Task: estimate the optB88-vdW on rev-vdW-DF2 geometries result for an ordered monolayer of the thiol C12H26S (R-SH → RS* + H*, R = dodecyl, H* on a surface anion) on bare tetragonal SrTiO3(001), TiO2-ended (remark: this kind of calculation missed its lab check; at one density or more, protons moved, so the layer isn't quite the equation's product).
Answer: surface density that minimises the energy per molecule, of the two values 3.3 and 4.95 4.95 molecules/nm²

Task: estimate the B3LYP-D4/C-PCM result for the first transition state in the aqueous cleavage of the In-N bond of InCl2(H2O)-NHIn(OH)2(H2O) (a cluster model of InN) by HF2⁻ (3 further explicit waters, etchant at 1 mol/L, a path on which the metal first binds the new group; at this point: In-F forms).
Answer: interatomic distance r(In-N) for the bond to the departing group 2.148 angstrom, imag. freq. (abs. value) 58 1/cm, length of the forming In–F bond 3.083 angstrom and attack angle relative to the bond to the leaving group 77 °

Task: estimate the DFT-HSE06 result for Ir on Ge's site in Ge4Se3S in P-1 (an ordered alloy, on the 2i site with 1 S + 2 Se neighbours at a mean 2.53 Å).
Answer: d_min(Ir–S), q = +1 2.41 angstrom, Ir displacement from the ideal lattice site, charge state +1 0.97 angstrom, d_min(Ir–S), q = 0 2.41 angstrom, Ir displacement from the ideal lattice site, charge state 0 0.95 angstrom, d_min(Ir–S), q = -1 2.42 angstrom and Ir displacement from the ideal lattice site, charge state -1 0.92 angstrom

Task: estimate the ωB97M(2) with measured sublimation enthalpies and rev-vdW-DF2's formation energy of the solid result for MoSi₂(s) formation via MoBr₄(g) + 4 SiH₂I₂(g) → MoSi₂(s) + 2 SiBr₂(g) + 8 HI(g) (remark: the same calculation in ωB97M-V missed its lab check).
Answer: ΔH_rxn(298 K) 3.48 eV